DFT results

| Compound | Space group | Functional | Result |
|---|---|---|---|
| CuSnSeF | P4/nmm | r2SCAN meta-GGA | V/N 18 Å³/atom |
| ZrRhGa4 | Cmcm | r2SCAN meta-GGA | ω_p 3.98 eV; square root of the mean-square Fermi velocity 5.45 ×10⁵ m/s; resistivity–mean free path product (ρλ) 18.2 ×10⁻¹⁶ Ω m²; plasma frequency along the direction where it is lowest 2.76 eV; ħω_p (max) 4.63 eV; electrical resistivity times electron mean free path (ρ·λ) for transport along the best axis 14.3 ×10⁻¹⁶ Ω m² |
| Sc2HfIr3Ge3 | Amm2 | r2SCAN meta-GGA | density of states at the Fermi level with spin-orbit coupling 0.37 per eV per atom |
| Zr3GeO | Cmcm | r2SCAN meta-GGA | DOS at the Fermi level 0.35 per eV per atom |
| BeZnGe2As4 | I-42m | r2SCAN shifted to the HSE06 gap | refractive index at 589 nm (E ⊥ c) 3.93; refractive index at 589 nm for light polarized along c 4.14 |
| Ti5Ni6Zn | Immm | r2SCAN meta-GGA | mean interband ε″ (800–2500 nm) 38 |
| Ba3Ir2O7 | I4/mmm | r2SCAN meta-GGA | ΔE_f -2.0 eV/atom |
| C7H14ClNS2Sn | P-1 | r2SCAN+rVV10 | electron mass 8° off the [110] direction 3.0 m_0; electron mass 18° off the [1−10] direction 8.4 m_0 |
| ZnCrF5 | P21/c | r2SCAN+U | effective DOS N_v (T = 300 K) 9.5e+20 cm^-3; energy separation to the next valence band of the same spin 0.00 eV; energy separation between the spin-up and spin-down valence-band maxima 1.56 eV |
| La2Zn3Ga4Al | P-4m2 | r2SCAN meta-GGA | bulk modulus K 80 GPa |
| CsCuF5 | Immm | r2SCAN meta-GGA | electron effective mass for density of states calculations 3.8 m_0; effective density of states in the conduction band at 300 K 1.8e+20 cm^-3; gap to the next-higher conduction band in the same spin channel 0.42 eV; effective hole mass 0.58 m_0; hole density-of-states effective mass 2.8 m_0; effective DOS N_v (T = 300 K) 1.2e+20 cm^-3 |
| CsNaZnS2 | C2/c | r2SCAN+rVV10 | energy offset between the first and second valence bands 0.03 eV |
| Ba3SrSb2O9 | P-1 | r2SCAN meta-GGA | average Bader volume of Ba 24.8 Å^3; average Bader volume of Sr 15.4 Å^3; average Bader volume of Sb 9.1 Å^3; average Bader volume of O 15.3 Å^3 |
| Y3Ni2Ge7 | Cmmm | r2SCAN meta-GGA | hyperbolic window width 0.00 eV; mean interband ε″ (800–2500 nm) 45 |
| YCoAl4 | Cmcm | r2SCAN meta-GGA | mean interband ε″ (800–2500 nm) 37 |
| YAgAuZn | F-43m | r2SCAN meta-GGA | DOS at the Fermi level 0.54 per eV per atom |